Calculations on the initial uptake of SiH2I2 with no inhibitor on clean (100) face of TiN versus amorphous Si3N4 carrying 4.3 NH2 and 4.3 NH groups per square nanometer (precursor at 10 Pa) with transition-state theory on rev-vdW-DF2//r²SCAN+rVV10 (no better than guessing on published processes) (remark: this method missed its lab check on sticking probabilities; first steps on ideal surfaces, not a film's selectivity; one patch of a glass that a learned potential made; the slab has a lower form; this approach missed its lab check on selectivity; uptake on TiN(100) may be too high) yield a log₁₀ of the uptake selectivity ratio, TiN(100) over Si3N4, at 250 °C of 2.2.